[TASK] near-interfacial oxygen vacancy in the GeO₂/Ge(001) system, site with 2 bonded Ge neighbours, 0.8 Å into Ge from interface 2 (remark: one site in one model; one charge is only metastable; not converged with the cell's size; the same calculation in HSE06 missed its lab check): energy of the 0/-1 charge transition level above the valence-band maximum of germanium = 0.84 eV, energy of the -1/-2 charge transition level above the valence-band maximum of germanium = 0.91 eV